Calculated properties

formula; space group; method; remark; result
Li₄Zn₄As₃P; P-43m, cubic; r²SCAN; -; "hole effective mass (harmonic mean over directions) 0.187 m_0; G_VRH 49.30 GPa; Young's modulus E in the Hill approximation 117.4 GPa; maximum zone-centre vibrational frequency of the computational cell 389.5 cm^-1; enthalpy of mixing ΔH_mix from the F-43m end members LiZnAs and LiZnP 3.341 meV per atom; νH 0.190"
InGa₂Al₃As₂P₄; Cm, monoclinic; PBE+D4; -; "hole effective mass (harmonic mean over directions) 0.274 m_0; enthalpy of mixing ΔH_mix from the Cm end members InGa₂Al₃As₆ and InGa₂Al₃P₆ 3.960 meV per atom"
PdSeO₃; P2₁/m, monoclinic; rev-vdW-DF2; -; hole effective mass (harmonic mean over directions) 2.160 m_0
CsKSe₃; Cmc2₁, orthorhombic; r²SCAN; -; hole effective mass (harmonic mean over directions) 2.570 m_0
ScInGa2Al4O12; P1; revPBE; -; hole effective mass (harmonic mean over directions) 3.617 m_0
SnBiSbTe₄; R3m, rhombohedral; r²SCAN; -; hole effective mass (harmonic mean over directions) 0.071 m_0
B₃P₂As; I-4m2, tetragonal; LDA; -; hole effective mass (harmonic mean over directions) 0.265 m_0
GeSb₂SeTe₃; R3m, rhombohedral; LDA; doubtful: the gap is so narrow that the bands may be inverted; hole effective mass (harmonic mean over directions) 0.115 m_0